We ran r²SCAN on Si on Hf's site near the interface of monoclinic HfO2(001) on amorphous SiO2 (1.3 Å into the monoclinic HfO2 from interface 1, at a site bonded to 7 O) (remark: one site in one model; one charge is only metastable; the same calculation in HSE06 missed its lab check) and found that its transition level above valence band of monoclinic HfO2 (0/-1) is 4.61 eV.